Al5NpRu6 (space group Cmmm); DFT (r2SCAN); magnetization M: 0.13 μ_B/atom
GeSe4Zn2 (space group I-4); DFT (r2SCAN); magnetization M: 0.00 μ_B/atom
In2MoO6 (space group P42/mnm); hybrid DFT (HSE06); magnetization M: 0.00 μ_B/atom
Sc3SiTe2 (space group C2/m); r2SCAN+rVV10; magnetization M: 0.00 μ_B/atom
Sr3CaS4 (space group Cmmm); DFT (r2SCAN); magnetization M: 0.00 μ_B/atom
β-O3PbTe; DFT (r2SCAN); magnetization M: 0.00 μ_B/atom
CsIrP (space group P4/nmm); DFT (r2SCAN); magnetization M: 0.00 μ_B/atom
A15 AlNb3; DFT (r2SCAN); magnetization M: 0.00 μ_B/atom